Sc2Rh4ZnGa in P4/mmm, neutral Ga vacancy, 32-atom cell by HSE06 => density of states N(E) averaged over approximately E_F ± 0.4 eV 0.320 states/eV per atom
Al2CuPt2Ru in P-4m2, neutral native aluminum interstitial (Al_i), 24-atom cell by PBEsol => density of states N(E) averaged over approximately E_F ± 0.4 eV 0.640 states/eV per atom